Simulation summary

Within HSE06, TiNi7 (space group Fm-3m) (remark: doubtful: the cells may be in different spin or electronic states, so their differences needn't come from the stated change) is found to have a density of states within about 0.4 eV of the Fermi energy of 0.436 states/eV per atom and a spin polarization around the Fermi energy of -37.18 %. Cd substituting for Mg in MgRhZn (space group I4mm) (1 in 9) was studied in HISS, where its density of states within about 0.4 eV of the Fermi energy equals 0.208 states/eV per atom.